{"compound": "Si dangling bond back-bonded to three Si atoms near the Al2O3/Si(001) interface", "system": "0.9 Å into the Si from interface 1, the upper (001) face of Si against Al2O3, total charge 0, reaction: Si-H → bare Si + H in a nearby bond", "method": "HISS + transition-state theory with a kT/h prefactor", "remark": "one path at one site in one model; the atom ends bonded to another, not bare; the products have a lower arrangement; the same calculation in HSE06 missed its lab check", "zero-point-corrected log10 of the reverse reaction rate in s⁻¹ at 125 °C": 5.7, "zero-point-corrected log10 of the reverse reaction rate in s⁻¹ at 400 °C": 8.9}
{"compound": "C dangling bond (three Si back bonds) near the interface of SiO2 with the polar faces of 4H-SiC", "system": "0.8 Å into the 4H-SiC from interface 2, the C face, (000-1), of 4H-SiC against SiO2, total charge 0, reaction: C• + H2 → C-H + H", "method": "r²SCAN+rVV10 + transition-state theory with a kT/h prefactor", "remark": "one path at one site in one model; the H2 is bound to the site; the released atom ends up bonded, not free; the same calculation in HSE06 missed its lab check", "zero-point-corrected log10 of the reverse reaction rate in s⁻¹ at 125 °C": 4.1, "zero-point-corrected log10 of the reverse reaction rate in s⁻¹ at 400 °C": 7.9}
{"compound": "near-interface N dangling bond back-bonded to three Ga for Si3N4 on polar Al0.25Ga0.75N faces", "system": "0.9 Å into the Al0.25Ga0.75N from interface 2, the N face, (000-1), of Al0.25Ga0.75N against Si3N4, total charge 0, reaction: N• + H2 → N-H + H", "method": "HISS + transition-state theory with a kT/h prefactor", "remark": "one path at one site in one model; the released atom ends up bonded, not free; not checked against measurements", "zero-point-corrected log10 of the reverse reaction rate in s⁻¹ at 125 °C": -0.4, "zero-point-corrected log10 of the reverse reaction rate in s⁻¹ at 400 °C": 5.3}
{"compound": "twofold-coordinated N with a dangling bond (bonded to two Si) near Si3N4/GaN interfaces on polar GaN faces", "system": "5.5 Å into the amorphous Si3N4 from interface 1, the Ga face, (0001), of GaN against Si3N4, total charge 0, reaction: N• + H2 → N-H + H", "method": "r²SCAN + transition-state theory with a kT/h prefactor", "remark": "one path at one site in one model; the released atom ends up bonded, not free; not checked against measurements", "zero-point-corrected log10 of the reverse reaction rate in s⁻¹ at 125 °C": 0.2, "zero-point-corrected log10 of the reverse reaction rate in s⁻¹ at 400 °C": 5.6}
{"compound": "vacant O site near the boundary between non-crystalline SiO2 and non-crystalline InGaZnO4", "system": "1.6 Å into the amorphous SiO2 from interface 1, total charge +2, reaction: H in the O vacancy + H on a nearby anion → the vacancy + H2", "method": "HISS + transition-state theory with a kT/h prefactor", "remark": "one path at one site in one model; an end point may not be fully relaxed; may include a change elsewhere in the stack; more than one step, with one saddle converged; not checked against measurements", "zero-point-corrected log10 of the reverse reaction rate in s⁻¹ at 125 °C": 8.9, "zero-point-corrected log10 of the reverse reaction rate in s⁻¹ at 400 °C": 10.8}
{"compound": "a Si dangling bond (backed by three Si) near the interface of SiO2 on Si0.75Ge0.25(001) strained to Si", "system": "0.8 Å into the Si0.75Ge0.25 from interface 2, total charge +1, reaction: Si-H + H on an anion → bare Si + H2", "method": "r²SCAN + transition-state theory with a kT/h prefactor", "remark": "one path at one site in one model; the H2 is bound to the site; the same calculation in HSE06 missed its lab check", "zero-point-corrected log10 of the reverse reaction rate in s⁻¹ at 125 °C": 10.0, "zero-point-corrected log10 of the reverse reaction rate in s⁻¹ at 400 °C": 11.4}
{"compound": "vacant O site near the boundary between non-crystalline HfO2 and non-crystalline SiO2", "system": "2.7 Å into the amorphous HfO2 from interface 1, total charge 0, reaction: the O vacancy + H2 → 2 H on its cations", "method": "RPBE + transition-state theory with a kT/h prefactor", "remark": "one path at one site in one model; not checked against measurements", "zero-point-corrected log10 of the reverse reaction rate in s⁻¹ at 125 °C": -17.2, "zero-point-corrected log10 of the reverse reaction rate in s⁻¹ at 400 °C": -4.7}
{"compound": "Si dangling bond backed by two O and one Si near the SiO2/Si(110) interface", "system": "1.4 Å into the amorphous SiO2 from interface 1, total charge 0, reaction: Si• + HF → Si-F + H", "method": "RPBE + transition-state theory with a kT/h prefactor", "remark": "one path at one site in one model; the released atom ends up bonded, not free; more than one step, with one saddle converged; not checked against measurements", "zero-point-corrected log10 of the reverse reaction rate in s⁻¹ at 125 °C": -3.6, "zero-point-corrected log10 of the reverse reaction rate in s⁻¹ at 400 °C": 3.4}
{"compound": "regular Ga-O bond near the interface of amorphous SiO2 on β-Ga2O3(-201)", "system": "0.0 Å into the β-Ga2O3 from interface 1, total charge 0, reaction: Ga-O + H2 → Ga-H + H-O", "method": "HSE06 + transition-state theory with a kT/h prefactor", "remark": "one path at one site in one model; the bonds that change differ from those named; not checked against measurements", "zero-point-corrected log10 of the reverse reaction rate in s⁻¹ at 125 °C": 0.7, "zero-point-corrected log10 of the reverse reaction rate in s⁻¹ at 400 °C": 5.9}
{"compound": "vacant O site near the boundary between non-crystalline Al2O3 and non-crystalline In3GaZn2O8", "system": "6.6 Å into the amorphous In3GaZn2O8 from interface 2, total charge 0, reaction: the O vacancy + H2 → 2 H on its cations", "method": "HISS + transition-state theory with a kT/h prefactor", "remark": "one path at one site in one model; the H2 is bound to the site; an end point may not be fully relaxed; may include a change elsewhere in the stack; more than one step, with one saddle converged; not checked against measurements", "zero-point-corrected log10 of the reverse reaction rate in s⁻¹ at 125 °C": -3.8, "zero-point-corrected log10 of the reverse reaction rate in s⁻¹ at 400 °C": 3.3}
{"compound": "Si dangling bond (backed by three N) near the interface of SiO2 on Si3N4", "system": "2.0 Å into the amorphous Si3N4 from interface 1, total charge 0, reaction: Si-H → bare Si + H on a nearby anion", "method": "r²SCAN + transition-state theory with a kT/h prefactor", "remark": "one path at one site in one model; the products have a lower arrangement; not checked against measurements", "zero-point-corrected log10 of the reverse reaction rate in s⁻¹ at 125 °C": -2.3, "zero-point-corrected log10 of the reverse reaction rate in s⁻¹ at 400 °C": 4.2}
{"compound": "a regular O atom near the interface of amorphous Al2O3 on bixbyite In2O3(001)", "system": "1.1 Å into the amorphous Al2O3 from interface 2, total charge +1, reaction: O-H → H on another O, sought towards the channel's middle", "method": "r²SCAN + transition-state theory with a kT/h prefactor", "remark": "one path at one site in one model; not checked against measurements", "zero-point-corrected log10 of the reverse reaction rate in s⁻¹ at 125 °C": 10.0, "zero-point-corrected log10 of the reverse reaction rate in s⁻¹ at 400 °C": 11.4}
{"compound": "a Ga dangling bond (backed by two As and one O) near the interface of Al2O3 on cation-terminated In0.5Ga0.5As(001)", "system": "0.5 Å into the In0.5Ga0.5As from interface 2, the lower cation-terminated (001) face of In0.5Ga0.5As against Al2O3, total charge 0, reaction: Ga-H + H′2 → Ga-H′ + HH′", "method": "RPBE + transition-state theory with a kT/h prefactor", "remark": "one path at one site in one model; not checked against measurements", "zero-point-corrected log10 of the reverse reaction rate in s⁻¹ at 125 °C": 5.5, "zero-point-corrected log10 of the reverse reaction rate in s⁻¹ at 400 °C": 8.8}
{"compound": "an O vacancy near the interface of Si4O5N2 on Si(001)", "system": "4.7 Å into the amorphous Si4O5N2 from interface 1, total charge +1, reaction: among the atoms of Si-H-Si, a step that breaks Si-H and forms N-H", "method": "HSE06 + transition-state theory with a kT/h prefactor", "remark": "one path at one site in one model; a more direct path may be much lower; the products have a lower arrangement; not checked against measurements", "zero-point-corrected log10 of the reverse reaction rate in s⁻¹ at 125 °C": 0.8, "zero-point-corrected log10 of the reverse reaction rate in s⁻¹ at 400 °C": 6.0}
{"compound": "host-network oxygen near the interface of a-In2O3 covered by a-HfO2", "system": "4.2 Å into the amorphous In2O3 from interface 2, total charge +1, reaction: O-H → H on another O, sought towards the channel's middle", "method": "r²SCAN + transition-state theory with a kT/h prefactor", "remark": "one path at one site in one model; an end point may not be fully relaxed; may include a change elsewhere in the stack; the path dips below its end; not checked against measurements", "zero-point-corrected log10 of the reverse reaction rate in s⁻¹ at 125 °C": 7.1, "zero-point-corrected log10 of the reverse reaction rate in s⁻¹ at 400 °C": 9.7}
{"compound": "vacant O site near the boundary between non-crystalline Al2O3 and non-crystalline InGa3Zn2O8", "system": "2.0 Å into the amorphous Al2O3 from interface 1, total charge +1, reaction: H in the O vacancy → the vacancy + H on a nearby anion", "method": "HISS + transition-state theory with a kT/h prefactor", "remark": "one path at one site in one model; the products have a lower arrangement; not checked against measurements", "zero-point-corrected log10 of the reverse reaction rate in s⁻¹ at 125 °C": 1.8, "zero-point-corrected log10 of the reverse reaction rate in s⁻¹ at 400 °C": 6.5}